DFT results

At the r2SCAN+rVV10 level, tetragonal FrK2CrO4 in #121 shows a calculated max. energy gap near EF of 2.309 eV and a calculated ε(lowest unoccupied) − ε(highest occupied) of 0.205 eV. At the DFT-r2SCAN level, S substituting for O (site 3 of 4) in MgSnGe2O7 in C2 (14.3% S) shows a calculated max. energy gap near EF of 2.770 eV and a calculated ε(lowest unoccupied) − ε(highest occupied) of 2.770 eV.